Calculated properties

We ran DFT-r2SCAN on Y2PtAg (space group P21/m) and found that its Pt-site V_zz is -14.3 ×10²¹ V/m² and its η of the EFG at Pt is 0.70.